Relaxed structures from a DFT study of an O vacancy near the interface of Al2O3 on Si(001)

They can include metastable forms and reference structures, such as a clean host or a free molecule. Learned potentials proposed many of the starting structures, and made any amorphous part.

A periodic cell (Al54H4O92Si104), relaxed in r2SCAN:
254
Lattice="10.8885 0 0 0 10.8885 0 0.0498 0.3116 31.9149" pbc="T T T"
O 1.413 4.241 0.079
Si 8.38 2.547 0.499
Si 0.21 5.314 0.529
Si 5.003 5.998 0.491
Si 2.828 8.303 0.482
Si 5.944 10.463 0.463
Si 7.683 8.802 0.625
Si 10.721 0.449 0.741
Si 2.522 3.197 0.746
Si 6.827 1.367 1.807
Si 9.502 4.186 1.836
Si 1.329 7.002 1.798
Si 6.712 7.024 1.807
Si 4.14 9.701 1.841
Si 9.444 9.724 1.882
Si 1.37 1.612 2.043
Si 4.06 4.402 1.975
Si 5.478 2.881 3.122
Si 8.126 5.618 3.117
Si 2.787 0.175 3.224
Si 10.862 8.34 3.17
Si 8.146 0.169 3.333
Si 10.813 2.92 3.344
Si 2.653 5.703 3.305
Si 5.404 8.328 3.284
Si 6.806 4.248 4.53
Si 9.489 6.972 4.535
Si 1.363 9.698 4.546
Si 4.119 1.565 4.57
Si 1.322 4.298 4.643
Si 6.78 9.673 4.648
Si 9.498 1.533 4.681
Si 4.048 7.003 4.657
Si 2.72 2.902 5.939
Si 5.44 5.598 5.927
Si 0.016 0.157 5.952
Si 5.439 0.192 5.976
Si 8.136 2.924 5.979
Si 10.847 5.652 5.971
Si 8.162 8.312 5.964
Si 2.694 8.368 5.98
Si 1.368 1.526 7.317
Si 6.799 1.547 7.349
Si 4.083 4.254 7.303
Si 9.511 4.271 7.337
Si 6.798 6.949 7.321
Si 1.344 6.997 7.337
Si 4.066 9.715 7.335
Si 9.54 9.688 7.309
Si 2.71 0.17 8.702
Si 8.19 0.168 8.678
Si 5.429 2.913 8.687
Si 10.881 2.886 8.678
Si 2.731 5.615 8.668
Si 8.162 5.617 8.706
Si 5.44 8.332 8.676
Si 10.886 8.356 8.697
Si 4.081 1.534 10.031
Si 1.365 4.25 10.025
Si 9.526 7.003 10.046
Si 6.828 9.687 10.032
Si 9.535 1.522 10.079
Si 6.808 4.249 10.061
Si 4.096 6.959 10.057
Si 1.351 9.698 10.082
Si 5.485 0.198 11.359
Si 2.709 2.869 11.384
Si 8.142 2.874 11.434
Si 5.499 5.631 11.438
Si 10.897 5.634 11.366
Si 2.723 8.312 11.411
Si 8.176 8.34 11.437
Si 10.883 0.158 11.473
Si 4.132 4.191 12.693
Si 9.511 4.304 12.708
Si 4.151 9.701 12.67
Si 1.377 1.532 12.809
Si 6.801 1.496 12.835
Si 1.352 6.947 12.781
Si 6.874 6.979 12.854
Si 9.493 9.693 12.854
Si 2.795 5.533 14.01
Si 10.82 2.955 14.057
Si 5.502 8.437 14.103
Si 2.828 11.002 14.067
Si 5.42 2.873 14.169
Si 8.246 5.583 14.233
Si 10.854 8.287 14.174
Si 8.125 0.159 14.277
Si 4.127 6.985 15.262
Si 1.426 4.194 15.37
Si 1.413 9.682 15.383
Si 9.48 1.668 15.52
Si 6.801 4.2 15.541
Si 4.086 1.474 15.57
Si 9.585 6.943 15.695
Si 6.753 9.685 15.724
Si 0.433 0.611 16.432
Si 2.142 2.282 16.58
Si 5.668 5.916 16.647
Si 2.657 8.146 16.63
Si 0.51 5.803 16.772
Si 7.943 2.736 17.044
Si 7.968 8.104 17.042
Si 5.59 0.431 17.107
O 1.559 7.021 17.178
O 6.845 6.903 17.29
O 6.968 1.382 17.519
H 4.867 5.386 17.766
O 3.599 8.722 17.797
H 0.117 0.331 17.86
O 2.192 2.349 18.246
O 0.442 5.026 18.215
O 8.521 8.754 18.41
O 8.288 3.36 18.469
O 5.202 0.363 18.742
Al 1.651 0.846 19.314
Al 1.084 3.616 19.27
O 1.525 10.025 19.276
Al 7.049 0.883 19.417
Al 3.773 8.264 19.454
O 8.811 0.614 19.623
O 2.531 4.666 19.585
O 5.48 7.633 19.565
O 0.385 2.034 19.75
Al 1.194 6.049 19.746
O 5.461 4.699 19.813
O 7.955 5.627 19.858
Al 6.29 6.168 20.003
O 2.285 7.47 19.998
Al 8.676 9.641 19.953
Al 7.649 3.782 20.148
O 10.722 7.211 20.094
O 6.607 2.291 20.321
O 6.927 10.165 20.323
Al 0.893 8.781 20.361
Al 4.483 11.067 20.439
O 2.939 1.026 20.526
Al 3.943 4.425 20.56
O 0.316 4.679 20.583
Al 9.859 1.581 20.678
Al 9.146 6.653 20.704
O 4.324 9.372 20.727
O 10.213 9.65 20.82
Al 6.075 8.687 20.992
O 8.119 8.127 21.1
O 9.094 3.129 21.162
O 4.182 3.034 21.607
O 6.127 6.657 21.755
O 5.257 0.723 21.948
O 3.447 5.498 21.992
O 10.609 0.93 22.139
Al 2.9 1.881 22.082
Al 5.885 2.493 22.067
O 6.961 4.061 22.053
Al 10.45 4.474 22.138
O 1.419 9.193 22.113
O 9.101 5.701 22.228
O 1.599 3.103 22.372
Al 10.693 10.011 22.552
Al 4.686 6.481 22.736
O 6.291 9.139 22.764
O 7.398 1.673 22.916
Al 8.24 8.455 22.92
Al 8.367 3.115 22.972
Al 2.216 4.649 22.967
O 0.759 5.606 23.04
Al 6.724 10.929 22.95
Al 7.262 5.569 23.102
O 10.03 8.268 23.178
O 4.016 7.977 23.265
O 8.448 10.234 23.273
O 2.214 0.897 23.354
O 10.12 3.217 23.428
Al 2.441 8.748 23.433
Al 0.53 1.907 23.468
O 5.281 2.712 23.946
O 5.522 5.565 23.955
Al 0.045 6.966 23.963
O 7.682 7.129 23.958
O 7.976 4.324 24.319
Al 4.995 9.171 24.3
O 0.039 10.655 24.328
O 3.021 4.136 24.433
O 5.735 10.818 24.513
O 1.496 7.799 24.592
Al 4.789 4.204 24.685
O 3.173 9.722 24.776
Al 9.261 10.447 24.871
Al 2.03 0.39 25.13
Al 5.04 1.408 25.078
O 1.026 2.081 25.272
O 10.287 6.08 25.349
Al 8.911 4.987 25.624
Al 7.423 7.644 25.648
O 5.73 8.261 25.644
O 3.417 1.542 25.697
O 8.553 9.025 25.66
Al 2.349 3.119 25.841
O 8.589 0.622 26.12
Al 2.047 8.447 26.215
O 5.914 2.051 26.499
O 4.573 4.382 26.461
O 7.784 6.069 26.463
O 1.904 4.879 26.575
O 1.517 10.184 26.636
O 9.936 4.135 26.834
O 3.508 7.436 26.774
Al 0.332 5.697 26.887
Al 3.448 5.705 27.042
Al 7.389 1.378 27.103
O 0.811 7.469 27.14
Al 8.219 9.753 27.309
Al 5.23 8.112 27.426
Al 4.813 2.913 27.638
O 7.266 8.277 27.648
O 2.825 2.92 27.724
O 9.882 9.702 27.871
Al 9.783 2.84 28.013
Al 0.589 10.597 28.142
O 7.056 10.895 28.139
O 8.043 2.599 28.151
Al 7.65 6.587 28.184
O 5.711 6.553 28.281
Al 10.621 8.148 28.358
O 4.716 9.422 28.393
O 10.732 1.378 28.499
O 9.448 6.921 28.602
O 4.571 1.432 28.745
O 0.55 5.259 28.669
Al 1.954 4.234 28.809
O 3.369 5.305 28.827
O 5.678 3.814 28.923
Al 2.857 1.653 29.004
Al 5.489 10.782 29.069
O 2.12 11.024 29.178
O 8.02 5.201 29.286
Al 5.046 5.408 29.413
O 0.728 9.072 29.426
Al 7.355 3.608 29.475
Al 9.858 5.387 29.602
O 9.994 3.486 29.675
O 1.739 2.786 29.897
Al 0.092 2.072 30.225
Al 1.704 9.943 30.551
O 5.667 10.93 30.804
O 5.499 5.578 31.047
O 7.567 3.107 31.095
O 10.352 6.072 31.128
O 0.605 0.425 31.181
H 8.156 8.736 31.156
H 3.392 2.819 31.624
O 9.82 1.947 31.861
O 3.967 7.447 31.904

A periodic cell (Al54H4O92Si104, charge +2), relaxed in r2SCAN:
254
Lattice="10.8885 0 0 0 10.8885 0 0.0498 0.3116 31.9149" pbc="T T T"
O 1.38 4.201 0.079
O 3.952 6.995 0.227
Si 8.304 2.579 0.545
Si 5.995 10.401 0.469
Si 10.631 0.443 0.615
Si 0.166 5.234 0.561
Si 5.114 5.839 0.558
Si 7.691 8.709 0.627
Si 2.506 3.143 0.705
Si 3.002 7.967 1.085
Si 6.813 1.316 1.837
Si 9.448 9.678 1.835
Si 1.35 1.52 1.944
Si 9.475 4.141 1.898
Si 1.212 6.846 1.947
Si 6.757 6.944 1.851
Si 4.188 9.747 1.891
Si 4.068 4.275 1.982
Si 2.74 0.143 3.242
Si 5.465 2.793 3.171
Si 8.137 5.57 3.196
Si 10.822 8.325 3.221
Si 8.159 0.108 3.325
Si 10.817 2.82 3.318
Si 5.414 8.239 3.31
Si 2.693 5.581 3.361
Si 4.09 1.506 4.605
Si 6.795 4.184 4.562
Si 9.476 6.937 4.592
Si 1.353 9.65 4.577
Si 9.501 1.467 4.686
Si 1.303 4.195 4.659
Si 4.049 6.936 4.694
Si 6.782 9.63 4.656
Si 5.425 0.132 5.99
Si 10.895 0.107 5.979
Si 2.708 2.84 5.979
Si 8.137 2.86 5.99
Si 5.441 5.536 5.965
Si 10.849 5.59 5.982
Si 2.686 8.311 5.997
Si 8.137 8.264 6.001
Si 1.352 1.47 7.35
Si 4.07 4.202 7.33
Si 9.505 4.217 7.348
Si 9.525 9.644 7.331
Si 6.79 1.492 7.357
Si 1.339 6.937 7.351
Si 6.785 6.896 7.355
Si 4.06 9.656 7.352
Si 2.704 0.115 8.718
Si 8.177 0.123 8.696
Si 10.87 2.84 8.699
Si 5.423 2.86 8.7
Si 2.722 5.567 8.691
Si 8.16 5.564 8.721
Si 5.427 8.281 8.701
Si 10.874 8.301 8.704
Si 4.073 1.485 10.043
Si 1.354 4.207 10.042
Si 6.818 9.642 10.048
Si 9.52 1.48 10.092
Si 6.8 4.201 10.071
Si 4.083 6.912 10.077
Si 9.518 6.955 10.059
Si 1.336 9.647 10.091
Si 5.477 0.155 11.373
Si 2.702 2.825 11.393
Si 8.13 2.83 11.446
Si 5.494 5.586 11.446
Si 10.887 5.592 11.38
Si 2.707 8.268 11.422
Si 8.168 8.296 11.446
Si 10.871 0.116 11.478
Si 4.129 4.147 12.698
Si 9.496 4.263 12.715
Si 4.134 9.66 12.673
Si 1.362 1.494 12.812
Si 6.792 1.454 12.848
Si 1.337 6.91 12.792
Si 6.862 6.94 12.861
Si 9.48 9.656 12.86
Si 2.79 5.495 14.003
Si 10.805 2.916 14.062
Si 5.485 8.399 14.102
Si 2.814 10.968 14.063
Si 5.418 2.837 14.179
Si 8.233 5.545 14.236
Si 10.842 8.26 14.18
Si 8.113 11.007 14.289
Si 4.115 6.945 15.26
Si 1.416 4.168 15.357
Si 1.404 9.659 15.384
Si 9.469 1.629 15.531
Si 4.064 1.444 15.562
Si 6.793 4.171 15.555
Si 9.559 6.918 15.686
Si 6.72 9.654 15.726
Si 0.433 0.591 16.438
Si 2.141 2.27 16.584
Si 2.657 8.126 16.62
Si 0.505 5.801 16.734
Si 5.639 5.872 16.658
Si 7.923 8.06 17.023
Si 5.551 0.41 17.111
Si 7.934 2.703 17.051
O 1.55 7.014 17.18
O 6.803 6.866 17.322
O 6.923 1.371 17.518
H 4.828 5.336 17.77
O 3.607 8.697 17.789
H 0.117 0.295 17.863
O 0.451 5.018 18.169
O 2.238 2.351 18.25
O 8.476 8.723 18.383
O 8.295 3.3 18.491
O 5.17 0.365 18.768
Al 1.065 3.642 19.23
Al 1.627 0.867 19.281
O 1.546 10.04 19.265
Al 7.005 0.872 19.4
O 8.772 0.581 19.542
Al 3.75 8.27 19.452
O 0.338 2.067 19.632
O 2.504 4.679 19.613
O 5.444 7.609 19.628
Al 1.176 6.062 19.699
O 5.449 4.695 19.846
O 7.955 5.588 19.856
Al 8.65 9.605 19.9
Al 6.301 6.154 20.028
O 10.716 7.223 20.039
O 2.272 7.478 20.008
Al 7.647 3.768 20.148
O 6.606 2.279 20.337
Al 0.883 8.783 20.309
O 6.93 10.161 20.348
Al 4.417 0.21 20.457
Al 9.807 1.604 20.524
O 0.223 4.727 20.51
O 2.859 1.04 20.581
Al 3.923 4.432 20.575
Al 9.182 6.585 20.679
O 4.288 9.396 20.723
O 10.181 9.591 20.758
Al 6.034 8.714 20.966
O 8.12 8.074 21.072
O 9.108 3.12 21.178
O 4.153 3.039 21.647
O 6.177 6.592 21.8
O 5.252 0.725 21.949
O 10.615 0.867 21.9
O 3.452 5.483 22.033
Al 2.777 1.993 22.059
Al 5.881 2.494 22.072
O 6.969 4.044 22.069
Al 10.517 4.398 22.114
O 1.409 9.254 22.092
O 1.49 3.217 22.225
O 9.137 5.672 22.242
Al 10.632 9.989 22.458
O 6.256 9.128 22.725
Al 4.717 6.442 22.75
O 7.429 1.655 22.915
Al 8.246 8.411 22.857
Al 6.727 10.924 22.875
Al 8.363 3.122 22.971
Al 2.203 4.647 22.984
O 0.76 5.607 23.042
Al 7.275 5.577 23.098
O 10.047 8.315 23.166
Al 0.309 1.677 23.345
O 4.052 7.926 23.272
Al 2.513 8.762 23.33
O 8.386 10.176 23.265
O 2.067 1.161 23.471
O 10.129 3.104 23.474
Al 0.076 7.001 23.911
O 5.356 2.731 23.963
O 5.523 5.549 24
O 7.727 7.163 23.996
Al 5.074 9.19 24.222
O 10.709 10.949 24.193
O 8.018 4.359 24.314
O 2.95 4.023 24.459
O 1.547 7.852 24.526
O 3.344 9.89 24.47
O 5.883 10.826 24.516
Al 4.752 4.184 24.681
Al 9.145 10.507 24.843
Al 2.334 0.403 25.087
Al 5.224 1.422 25.092
O 10.326 6.172 25.329
Al 8.9 5.135 25.578
O 5.806 8.338 25.633
O 3.579 1.575 25.68
Al 7.513 7.764 25.681
O 8.764 9.072 25.804
O 1.143 1.766 26
Al 2.424 3.065 25.982
Al 2.005 8.382 26.178
O 8.7 0.619 26.274
O 1.542 10.131 26.296
O 4.559 4.368 26.457
O 7.817 6.184 26.487
O 5.977 2.012 26.591
O 1.898 4.849 26.655
O 3.519 7.458 26.69
O 9.906 4.292 26.801
Al 0.314 5.716 26.882
Al 3.474 5.727 27.028
Al 0.621 0.528 27.24
Al 7.465 1.406 27.236
O 0.842 7.472 27.158
Al 5.233 8.177 27.364
Al 8.434 9.818 27.474
Al 4.842 2.9 27.695
O 7.354 8.396 27.702
O 2.938 2.954 27.792
Al 9.657 3.13 28.043
O 7.963 2.765 28.188
O 5.71 6.643 28.249
Al 7.67 6.702 28.203
O 10.23 9.883 28.194
O 4.743 9.517 28.29
O 7.207 10.945 28.314
O 10.554 1.662 28.363
Al 10.832 8.089 28.526
O 9.471 7.04 28.649
O 1.766 0.281 28.687
O 0.511 5.305 28.692
O 4.536 1.399 28.831
Al 1.953 4.298 28.771
O 3.355 5.398 28.818
Al 2.804 1.637 29.002
O 5.636 3.877 28.953
Al 5.543 10.786 29.093
O 7.985 5.331 29.32
Al 5.031 5.498 29.386
Al 7.3 3.743 29.551
O 9.872 3.649 29.744
Al 9.825 5.522 29.664
Al 0.629 10.229 29.652
O 1.658 2.81 29.839
O 0.848 8.588 29.908
Al 10.857 2.232 30.154
O 5.686 10.86 30.828
O 0.331 0.514 30.922
O 5.533 5.616 31.013
H 8.131 8.644 31.148
O 7.478 3.208 31.165
O 10.304 6.106 31.219
H 3.364 2.819 31.539
O 9.736 2.017 31.872

A periodic cell (Al54H4O92Si104, charge +1, net moment 1 μB), relaxed in r2SCAN:
254
Lattice="10.8885 0 0 0 10.8885 0 0.0498 0.3116 31.9149" pbc="T T T"
O 1.444 4.3 0.017
Si 2.845 8.393 0.393
Si 8.385 2.573 0.521
Si 0.238 5.358 0.53
Si 5.008 6.048 0.475
Si 5.973 10.463 0.483
Si 7.708 8.806 0.627
Si 10.719 0.436 0.694
Si 2.537 3.242 0.704
Si 6.839 1.381 1.814
Si 9.542 4.198 1.837
Si 6.727 7.036 1.803
Si 1.373 7.06 1.753
Si 4.154 9.707 1.833
Si 9.462 9.728 1.878
Si 1.385 1.621 1.977
Si 4.067 4.436 1.955
Si 5.48 2.901 3.104
Si 8.144 5.623 3.105
Si 2.798 0.195 3.192
Si 10.885 8.347 3.153
Si 8.161 0.175 3.327
Si 10.84 2.912 3.323
Si 2.66 5.736 3.28
Si 5.416 8.338 3.277
Si 4.122 1.58 4.547
Si 6.817 4.257 4.512
Si 9.505 6.982 4.515
Si 1.377 9.714 4.522
Si 1.338 4.309 4.612
Si 4.06 7.012 4.645
Si 6.792 9.679 4.636
Si 9.518 1.537 4.665
Si 0.028 0.159 5.943
Si 2.728 2.914 5.924
Si 5.45 5.603 5.916
Si 5.442 0.202 5.957
Si 8.146 2.928 5.961
Si 10.855 5.654 5.952
Si 8.174 8.316 5.952
Si 2.702 8.38 5.964
Si 1.376 1.534 7.298
Si 6.807 1.55 7.325
Si 4.092 4.258 7.287
Si 9.519 4.275 7.318
Si 1.351 7.001 7.313
Si 6.807 6.953 7.303
Si 4.074 9.722 7.318
Si 9.549 9.69 7.293
Si 2.713 0.174 8.692
Si 8.192 0.168 8.665
Si 5.434 2.912 8.677
Si 10.885 2.888 8.668
Si 2.734 5.618 8.655
Si 8.165 5.617 8.696
Si 5.446 8.334 8.665
Si 10.889 8.353 8.686
Si 4.087 1.533 10.017
Si 6.812 4.245 10.045
Si 1.371 4.25 10.009
Si 4.1 6.959 10.039
Si 9.529 6.999 10.031
Si 6.834 9.686 10.018
Si 9.536 1.522 10.059
Si 1.353 9.697 10.064
Si 5.486 0.192 11.355
Si 2.712 2.867 11.381
Si 8.141 2.868 11.428
Si 5.495 5.624 11.432
Si 10.895 5.626 11.36
Si 2.724 8.31 11.403
Si 8.177 8.335 11.432
Si 10.878 0.154 11.462
Si 4.139 4.179 12.69
Si 9.51 4.293 12.697
Si 4.148 9.696 12.658
Si 1.371 1.527 12.792
Si 6.797 1.491 12.826
Si 1.351 6.941 12.764
Si 6.871 6.969 12.839
Si 9.489 9.694 12.841
Si 2.787 5.52 14.008
Si 10.808 2.939 14.062
Si 5.493 8.428 14.101
Si 2.823 11 14.06
Si 5.422 2.863 14.187
Si 8.238 5.564 14.227
Si 10.854 8.285 14.163
Si 8.111 0.148 14.279
Si 4.13 6.959 15.249
Si 1.426 4.17 15.36
Si 1.414 9.681 15.366
Si 9.469 1.643 15.521
Si 4.065 1.468 15.57
Si 6.812 4.182 15.556
Si 9.573 6.937 15.657
Si 6.724 9.686 15.718
Si 0.421 0.589 16.444
Si 2.131 2.269 16.617
Si 2.665 8.141 16.619
Si 0.507 5.807 16.735
Si 5.653 5.89 16.658
Si 7.944 8.084 17.009
Si 5.542 0.427 17.139
Si 7.939 2.697 17.078
O 1.55 7.027 17.133
O 6.821 6.897 17.269
O 6.918 1.375 17.535
H 4.864 5.353 17.785
O 3.604 8.695 17.797
H 0.078 0.27 17.853
O 0.446 5.025 18.162
O 2.216 2.337 18.277
O 8.507 8.729 18.362
O 8.329 3.292 18.504
O 5.141 0.373 18.78
Al 1.615 0.859 19.335
Al 0.997 3.639 19.272
O 1.519 10.037 19.265
Al 6.99 0.839 19.442
Al 3.752 8.232 19.458
O 8.754 0.554 19.575
O 5.442 7.571 19.617
O 0.308 2.042 19.651
O 2.432 4.665 19.664
Al 1.141 6.053 19.74
O 5.342 4.69 19.849
O 7.913 5.545 19.877
Al 8.633 9.559 19.919
O 2.251 7.465 19.987
Al 6.253 6.098 20.079
O 10.692 7.216 20.056
Al 7.688 3.725 20.19
O 6.601 2.275 20.336
Al 0.869 8.776 20.327
O 6.907 10.1 20.309
O 0.105 4.736 20.491
Al 4.381 11.074 20.489
O 2.822 1.013 20.646
Al 9.803 1.541 20.578
Al 3.854 4.412 20.631
Al 9.178 6.514 20.712
O 4.278 9.364 20.719
O 10.167 9.576 20.762
Al 6.025 8.665 20.981
O 8.108 8.025 21.076
O 9.111 3.061 21.212
O 4.123 3.003 21.672
O 6.129 6.577 21.818
O 5.276 0.695 21.929
O 10.626 0.823 21.945
Al 2.706 2.01 22.115
Al 5.861 2.474 22.093
O 1.476 3.29 22.149
O 6.958 4.014 22.074
Al 10.546 4.341 22.146
O 3.421 5.479 22.072
O 1.378 9.217 22.106
O 9.117 5.595 22.262
Al 10.581 9.926 22.484
O 6.245 9.106 22.734
Al 4.69 6.426 22.801
O 7.422 1.63 22.923
Al 8.218 8.366 22.874
Al 6.719 10.898 22.883
Al 8.362 3.09 23.003
Al 2.184 4.646 23.038
Al 7.254 5.521 23.133
O 0.735 5.596 23.065
O 10.019 8.244 23.171
O 8.412 10.16 23.16
O 4.016 7.918 23.29
Al 2.474 8.759 23.373
Al 0.236 1.563 23.46
O 10.136 3.043 23.509
O 2.005 1.218 23.558
O 5.334 2.69 23.964
O 5.492 5.484 24.014
Al 0.055 6.968 23.977
O 7.667 7.104 23.977
Al 5.032 9.186 24.238
O 10.684 10.84 24.227
O 8.013 4.304 24.337
O 3.317 9.932 24.435
O 2.922 3.938 24.461
O 5.873 10.805 24.518
O 1.528 7.837 24.569
Al 4.709 4.127 24.715
Al 9.068 10.494 24.804
Al 5.204 1.396 25.116
Al 2.294 0.386 25.207
O 10.297 6.119 25.372
Al 8.898 5.051 25.631
O 5.721 8.283 25.63
O 8.568 9.051 25.648
O 3.571 1.562 25.732
Al 7.419 7.681 25.668
O 8.572 0.635 26.149
O 1.131 1.621 26.131
Al 2.345 3.01 26.052
Al 2.001 8.294 26.255
O 1.649 10.039 26.422
O 4.525 4.331 26.484
O 7.765 6.102 26.469
O 5.965 2.04 26.582
O 1.868 4.829 26.576
O 3.506 7.379 26.745
O 9.911 4.213 26.85
Al 0.307 5.675 26.948
Al 3.405 5.649 27.07
Al 7.438 1.397 27.213
O 0.817 7.423 27.201
Al 8.339 9.782 27.337
Al 5.215 8.11 27.399
Al 0.591 11.105 27.513
O 7.325 8.322 27.636
Al 4.816 2.877 27.711
O 10.097 9.811 27.801
O 2.888 2.938 27.856
Al 9.726 3.01 28.09
O 8.008 2.692 28.204
Al 7.681 6.64 28.191
O 7.152 10.895 28.231
O 5.725 6.59 28.277
Al 10.706 8.223 28.444
O 4.737 9.439 28.351
O 10.592 1.523 28.464
O 9.483 6.97 28.572
O 0.555 5.214 28.722
O 4.54 1.363 28.796
O 3.352 5.332 28.867
O 1.881 10.989 28.925
Al 2.808 1.563 29.027
O 5.653 3.834 28.967
Al 1.964 4.22 28.979
Al 5.538 10.751 29.093
O 8.016 5.272 29.312
Al 5.043 5.454 29.413
Al 7.331 3.687 29.539
Al 9.856 5.47 29.65
O 9.944 3.561 29.772
O 0.675 8.598 29.848
O 1.696 2.701 29.948
Al 10.892 2.064 30.208
Al 1.549 9.918 30.396
O 5.701 10.898 30.822
O 5.519 5.622 31.041
O 0.535 0.417 31.102
O 7.53 3.169 31.152
O 10.294 6.111 31.191
H 8.172 8.745 31.155
H 3.434 2.897 31.582
O 9.785 1.937 31.861
O 3.989 7.505 31.878
